low quartz (silicon(IV) oxide) was studied in non-SCC DFTB (tight binding), where its structural energy difference relative to the P41212 form equals -1.77 meV atom⁻¹.